compound; space group; theory; remark; net moment [μB per atom]
tetragonal La₃Si₆N₁₁; No. 100; r²SCAN; -; 0.00
orthorhombic HgMg₂S₃; No. 36; r2SCAN+rVV10; -; 0.00
hexagonal In₂Te₃O₉; No. 176; HSE06; -; 0.00
rhombohedral Al₇Ga₆MoSb₆As₇P; No. 146; r2SCAN+rVV10; the magnetic order is undecided; 0.11
rhombohedral Sc₂SeS; No. 166; LDA; -; 0.00
tetragonal Ti₃PtSr₄O₁₂; No. 128; r²SCAN; -; 0.00
Y6Mg22Zr; R3m; r²SCAN; the magnetic order is undecided; 0.07
hexagonal Ga₂ZnNi₃; No. 191; r²SCAN; -; 0.00
NaLiLa4Co2O12; P21/c; r²SCAN; -; 0.20
cubic NiNb₃; No. 223; r²SCAN; -; 0.00
orthorhombic Mo₂NbSi₆; No. 21; r²SCAN; -; 0.00
rhombohedral Zr₅Sc₂O₁₃; No. 146; HSE06; -; 0.00
triclinic In₁₅Y₁₅CaSiO₄₈; No. 1; HSE06; -; 0.00
orthorhombic PbZrO₃ (lead(II) zirconate); No. 55; r²SCAN; -; 0.00
monoclinic Zn₂CuMo₂Ge; No. 12; r²SCAN; -; 0.00
tetragonal Mo₁₃TaAs; No. 129; PBEsol; -; 0.00
hexagonal VTi₂C₃; No. 194; r²SCAN; -; 0.10
rhombohedral BiInO₃ (bismuth indate); No. 148; r2SCAN+rVV10; -; 0.00
monoclinic Al₂₄AgO₃₆; No. 10; r²SCAN; -; 0.00
orthorhombic Ni₄GeAs; No. 31; r²SCAN; -; 0.00
orthorhombic Nb₇LaS₁₆; No. 51; r2SCAN+rVV10; the magnetic order is undecided; 0.01
Sr8Sn7AsO24; P1; r2SCANh; -; 0.00
triclinic AuAgCuNa₂KAs₂; No. 2; r²SCAN; -; 0.00
Th5Bi3; P63/mcm; r2SCAN+rVV10; the magnetic order is undecided; 0.16
hexagonal WTe; No. 176; r2SCAN+rVV10; -; 0.00
orthorhombic WBe₃N₄; No. 31; r2SCAN+rVV10; -; 0.00
Zr5Te6; P63/mmc; r2SCAN+rVV10; -; 0.00
tetragonal Ca₂Sb; No. 139; r²SCAN; -; 0.00
tetragonal VTiSr₂O₆; No. 139; HSE06; -; 0.00
rhombohedral Nb₃Bi₂Rb₂CsO₁₂; No. 166; r²SCAN; -; 0.00
CoSi4; P4/mmm; r²SCAN; -; 0.00
tetragonal ThSbSe; No. 129; r²SCAN; -; 0.00